We ran HISS on AlGaRh2Ta2 (space group Amm2) and found that its computed band gap is 0.0 eV.

When ordered Ta2W0.5Mo0.5 (110) (space group P4/mmm) (film thickness 6.8 Å) is calculated with HSE12s+SOC, the computed band gap is 0.0 eV.

We ran DFT-PBEsol on Al16MoTa2Ti4W (space group Pm) and found that its computed band gap is 0.0 eV.

We ran mBEEF on InTeS (space group Cmcm) and found that its computed band gap is 0.0 eV.

When BaMg2O3 (100) (space group Immm) (film thickness 5.3 Å) is calculated with DFT-HSE06, the computed band gap is 3.2 eV.

When AsBaCu (110) (space group I4_1md) (film thickness 9.4 Å) is calculated with DFT-r2SCAN, the computed band gap is 0.6 eV.

When Fe4Ti3V (space group P4/mmm) is calculated with DFT-r2SCAN (remark: doubtful), the computed band gap is 0.0 eV.

We ran HSE03 on CaCuRuSi2 (space group I-4m2) and found that its computed band gap is 0.0 eV.

We ran DFT-r2SCAN on AsFe3 (space group P6_3/mmc) and found that its computed band gap is 0.0 eV.

We ran DFT-HSE06 on Co2NiPd6 (010) (space group Fmmm) (film thickness 11.1 Å) and found that its computed band gap is 0.0 eV.

When AlAuCaSr (110) (space group Amm2) (film thickness 10.9 Å) is calculated with DFT-r2SCAN, the computed band gap is 0.0 eV.

When AsGaIn4Sb4 (100) (space group I-4m2) (film thickness 4.5 Å) is calculated with DFT-PBEsol, the computed band gap is 0.8 eV.

When InRuZr (space group Cmcm) is calculated with DFT-HSE06, the computed band gap is 0.0 eV.

When Cs2Fe4SbP3 (space group Amm2) is calculated with TM, the computed band gap is 0.0 eV.

When Al3As2Ga2Sb3 (space group R3m) is calculated with DFT-PBEsol, the computed band gap is 0.0 eV.

We ran SG4 on Cu2GaRhSc4 (10-10) (space group R-3m) (film thickness 4.0 Å) and found that its computed band gap is 0.0 eV.

When BiCoCuIn (space group Pmc2_1) is calculated with WC, the computed band gap is 0.0 eV.

When BaTaSbO6 (space group P312) is calculated with DD-RSH-CAM, the computed band gap is 6.1 eV.

When Al2Ir3Mo (110) (space group P4/mmm) (film thickness 8.1 Å) is calculated with DFT-HSE06, the computed band gap is 0.0 eV.

When AuCuIn4 (101) (space group P4/mmm) (film thickness 3.7 Å) is calculated with WC, the computed band gap is 0.0 eV.

When Ag2B2SSe3 (space group P1) is calculated with M08-HX, the computed band gap is 4.8 eV.

When AsB5P2Sb2 (space group P1) is calculated with HSE03, the computed band gap is 1.4 eV.

We ran HSE03 on a film with its surfaces parallel to the (11-20) planes of AgBa2Si (thickness t ≈ 9 Å (ordered-cell indices)) (remark: doubtful: a missing or small moment may come from starting with too little spin, or none) and found that its computed band gap is 0.0 eV.

We ran DFT-HSE06 on Fe2Se4Sr (space group I4/m) and found that its computed band gap is 0.0 eV.